First-principles data

Q: What does GGA-PBE give for ordered In₁.₅Al₀.₅O₃ [R3̄] (R3 ordered phase, 12% dissimilar pairs) (remark: doubtful)?
A: The hole eff. mass (directional harmonic avg.) is 4.034 m0.

Task: estimate the PBE+D3(BJ) result for MgZn3Te4 [Cm].
Answer: hole eff. mass (directional harmonic avg.) 0.262 m0

Task: estimate the GGA-PBEsol result for Cd2BeS2Se [P3m1].
Answer: hole eff. mass (directional harmonic avg.) 0.297 m0, VRH shear modulus G 17.51 GPa, Hill Young's modulus EH 47.99 GPa, elastic stiffness c11 77.28 GPa and elastic stiffness c12 46.84 GPa

Task: estimate the GGA-PBEsol result for Al₃As₂P [P3m1].
Answer: hole eff. mass (directional harmonic avg.) 0.264 m0

Task: estimate the mBJ result for HfGeSiO6 [P2] (remark: doubtful).
Answer: hole eff. mass (directional harmonic avg.) 3.785 m0

Task: estimate the GGA-PBEsol result for MgZnTi₂O₆ [C2/c] (remark: doubtful).
Answer: hole eff. mass (directional harmonic avg.) 4.119 m0

Q: What does LDA give for high quartz (SiO₂) (+3% equibiaxial strain in (112̄0)) (remark: doubtful)?
A: The hole eff. mass (directional harmonic avg.) is 2.351 m0.

Task: estimate the r²SCAN result for Pb₃ZrTi₂O₉ [Pm] (strained +4.5% in shear between [100] and [010]) (remark: doubtful).
Answer: hole eff. mass (directional harmonic avg.) 0.567 m0

Q: What does GLLB-SC give for SrGe₆N₈ [Imm2]?
A: The hole eff. mass (directional harmonic avg.) is 1.503 m0.

Task: estimate the PBE+D3(BJ) result for ordered MoSe₁.₅Te₀.₅ [Pmm2] (-0.75% equibiaxial strain in (010)).
Answer: hole eff. mass (directional harmonic avg.) 0.732 m0, ΔE vs. the undeformed cell 1.598 meV atom⁻¹ and average of the two in-plane principal stresses (tension taken as positive) -1.536 GPa

Q: What does GGA-PBEsol give for ordered AlP₀.₇₅As₀.₂₅ [Pm] (+0.75% equibiaxial strain in (100)) (remark: doubtful)?
A: The hole eff. mass (directional harmonic avg.) is 0.326 m0.

Q: What does GGA-PBEsol give for ordered W₀.₇₅Mo₀.₂₅O₃ [P4mm] (remark: doubtful)?
A: The hole eff. mass (directional harmonic avg.) is 1.639 m0.

Task: estimate the mBJ result for CdZnW2O8 [P2] (remark: doubtful).
Answer: hole eff. mass (directional harmonic avg.) 1.264 m0

Task: estimate the rev-vdW-DF2 result for PbZnS₂ [P6̄m2].
Answer: hole eff. mass (directional harmonic avg.) 1.330 m0

Q: What does GGA-PBEsol give for Sc2O3 [R-3c] (at 6 GPa) (remark: doubtful)?
A: The hole eff. mass (directional harmonic avg.) is 1.309 m0.

Task: estimate the SCAN result for ordered Mg₀.₂₅Zn₀.₇₅O [Pmm2] (-1.5% equibiaxial strain in (001)) (remark: doubtful).
Answer: hole eff. mass (directional harmonic avg.) 0.707 m0